First-principles data

Calculations on amorphous Al2O3 with r2SCAN+rVV10 (remark: a learned potential made the glass) yield an average Al Born effective charge Z* of 2.75 e and an average O Born effective charge Z* of -1.83 e.
With r2SCAN+rVV10, we obtain for amorphous Ca40Al38Si22 oxide (remark: a learned potential made the glass; this method failed its lab check; its conductivities tend to be low) a 100 K thermal conductivity by the Allen-Feldman (AF) method of 0.494 W/(m K), a 150 K thermal conductivity by the Allen-Feldman (AF) method of 0.685 W/(m K), a 200 K thermal conductivity by the Allen-Feldman (AF) method of 0.809 W/(m K), a 250 K thermal conductivity by the Allen-Feldman (AF) method of 0.893 W/(m K), a 400 K thermal conductivity by the Allen-Feldman (AF) method of 1.03 W/(m K) and a 500 K thermal conductivity by the Allen-Feldman (AF) method of 1.07 W/(m K).
With r2SCAN+rVV10, we obtain for aluminum silicon calcium oxynitride glass (Al0.4Si0.4Ca0.2O1.011N0.393) (remark: a learned potential made the glass) a harmonic c_V at 100 K of 0.245 kJ/(kg K), a harmonic c_V at 150 K of 0.403 kJ/(kg K), a harmonic c_V at 200 K of 0.537 kJ/(kg K), a harmonic c_V at 250 K of 0.648 kJ/(kg K), a harmonic c_V at room temperature of 0.738 kJ/(kg K) and a harmonic c_V at 400 K of 0.867 kJ/(kg K).
Calculations on amorphous Zr58Si23Ti19 oxide with r2SCAN+rVV10 (remark: a learned potential made the glass; this method failed its lab check; its conductivities tend to be low) yield an Allen-Feldman thermal conductivity at room temperature of 0.915 W/(m K) and a thermal diffusivity at room temperature of 0.389 mm²/s.